DFT results

LDA+U predicts that AuSbV$_{2}$O$_{7}$ (No. 5) (+1.5% equibiaxial strain in (001)) (remark: doubtful) has a m$_{h}$* (harmonic average over directions) of 2.029 m_e.

GGA-PBEsol predicts that Zn$_{2}$SnGeO$_{6}$ (No. 146) (-1.6% equibiaxial strain in (0001)) (remark: doubtful) has a m$_{h}$* (harmonic average over directions) of 2.044 m_e.

GGA-PBEsol gives InTaN$_{2}$O (No. 12) a m$_{h}$* (harmonic average over directions) of 0.387 m_e.

LDA predicts that anatase hafnia (+1% equibiaxial strain in (001)) (remark: doubtful) has a m$_{h}$* (harmonic average over directions) of 1.639 m_e.

AM05 predicts that Ge2CO6 (C222) (remark: doubtful) has a m$_{h}$* (harmonic average over directions) of 3.284 m_e.

GGA-PBE gives silicon diselenide (SiSe$_{2}$) (No. 180) a m$_{h}$* (harmonic average over directions) of 0.902 m_e.

PBE+D3(BJ) gives NaCdP (P63mc) (remark: doubtful: the gap is so narrow that the bands may be inverted) a m$_{h}$* (harmonic average over directions) of 0.242 m_e.

GGA-PBE predicts that CsAuF$_{2}$ (No. 166) (remark: doubtful) has a m$_{h}$* (harmonic average over directions) of 2.209 m_e.

RPBE predicts that cubic perovskite STO (-4.5% equibiaxial strain in (111)) has a m$_{h}$* (harmonic average over directions) of 1.153 m_e.

GGA-PBE predicts that a freestanding sheet of WMo$_{3}$S$_{8}$ (remark: doubtful) has a m$_{h}$* (harmonic average over directions) of 2.796 m_e.

GGA-PBEsol gives In$_{2}$GaAlS$_{6}$ (No. 187) a m$_{h}$* (harmonic average over directions) of 0.856 m_e.

LAK predicts that AuCuAl2O4 (P-6m2) has a m$_{h}$* (harmonic average over directions) of 0.576 m_e.

GGA-PBEsol gives Ag$_{3}$AsSe$_{3}$ (No. 161) (+1.5% equibiaxial strain in (0001)) a m$_{h}$* (harmonic average over directions) of 0.343 m_e, an E$_{strain}$ of 1.718 meV atom⁻¹ and a ⟨σ$_{∥}$⟩ (tension positive) of 0.909 GPa.

PBEsol+D3 gives MgSnO$_{2}$ (No. 99) (at a pressure of 4 GPa) a m$_{h}$* (harmonic average over directions) of 0.556 m_e.

GGA-PBEsol predicts that In3Ga2AlN6 (P3m1) (+1.5% shear strain between [11-20] and [1-100]) (remark: doubtful: the differences between the cells may be largely numerical noise or rounding) has a m$_{h}$* (harmonic average over directions) of 0.259 m_e.

BLYP gives NaLiIn$_{2}$Se$_{4}$ (No. 20) a m$_{h}$* (harmonic average over directions) of 0.603 m_e.

rVV10 predicts that a freestanding sheet of GeSb$_{2}$Se$_{2}$Te$_{2}$ (uniaxially strained in-plane by -1%, normal to a shortest lattice vector) has a m$_{h}$* (harmonic average over directions) of 0.494 m_e, an E$_{strain}$ of 0.519 meV atom⁻¹ and a uniaxial membrane stress (negative in compression) of -0.769 N/m.

GFN1-xTB (tight binding) gives GeSi5N8 (I-4) (+0.75% uniaxial strain along [110]) (remark: doubtful) a m$_{h}$* (harmonic average over directions) of 2.393 m_e.

GGA-PBEsol predicts that Rb$_{5}$CuSe$_{3}$ (No. 189) (+1% equibiaxial strain in (11$\bar{2}$0)) (remark: doubtful) has a m$_{h}$* (harmonic average over directions) of 2.695 m_e.

LDA predicts that cubic perovskite cesium thallium trichloride (No. 225) (-1.5% [111] uniaxial strain) has a m$_{h}$* (harmonic average over directions) of 0.474 m_e, an E$_{strain}$ of 0.236 meV atom⁻¹ and a uniaxial tensile stress (negative in compression) of -0.149 GPa.

r²SCAN predicts that yttrium niobate (YNbO$_{4}$) (No. 115) (remark: doubtful) has a m$_{h}$* (harmonic average over directions) of 1.379 m_e.

r²SCAN predicts that cotunnite-type calcium hydride (No. 62) has a m$_{h}$* (harmonic average over directions) of 1.693 m_e.

non-SCC DFTB+LJ (tight binding) predicts that hexagonal boron nitride (+2.4% [11$\bar{2}$0] uniaxial strain) (remark: doubtful) has a m$_{h}$* (harmonic average over directions) of 0.989 m_e.

LDA gives zirconium titanate (ZrTiO$_{4}$) (No. 59) (remark: doubtful) a m$_{h}$* (harmonic average over directions) of 1.532 m_e.

GGA-PBEsol predicts that Li2TaNbO6 (C2) (+1% uniaxial strain along [001]) (remark: doubtful) has a m$_{h}$* (harmonic average over directions) of 1.512 m_e.

PBE+D3(BJ) gives Ga$_{2}$AlPAs$_{2}$ (No. 6) (-1% equibiaxial strain in (001)) a m$_{h}$* (harmonic average over directions) of 0.170 m_e.

GGA-PBE predicts that MgCd$_{2}$ZnTe$_{4}$ (No. 82) (+1% equibiaxial strain in (001)) has a m$_{h}$* (harmonic average over directions) of 0.219 m_e, an E$_{strain}$ of 0.766 meV atom⁻¹ and a ⟨σ$_{∥}$⟩ (tension positive) of 0.408 GPa.

PW91 predicts that a freestanding sheet of cadmium(II) fluoride (CdF$_{2}$) (in-plane strain: +2%, biaxial) (remark: doubtful) has a m$_{h}$* (harmonic average over directions) of 3.594 m_e.

SCAN gives SnGe$_{3}$Te$_{4}$ (No. 8) (-1.2% equibiaxial strain in (001)) a m$_{h}$* (harmonic average over directions) of 0.143 m_e, an E$_{strain}$ of 0.869 meV atom⁻¹ and a ⟨σ$_{∥}$⟩ (tension positive) of 0.025 GPa.

GGA-PBEsol predicts that PbAl$_{2}$HfO$_{6}$ (No. 123) (remark: doubtful) has a m$_{h}$* (harmonic average over directions) of 0.466 m_e.

r²SCAN predicts that LaScTa2O8 (No. 3) (lattice parameters set to YScTa2O8 values) (remark: doubtful) has a m$_{h}$* (harmonic average over directions) of 1.847 m_e.

r2SCAN+rVV10 gives Ga$_{5}$InN$_{6}$ (No. 156) (-0.5% equibiaxial strain in (0001)) a m$_{h}$* (harmonic average over directions) of 0.601 m_e, an E$_{strain}$ of 0.750 meV atom⁻¹ and a ⟨σ$_{∥}$⟩ (tension positive) of -2.031 GPa.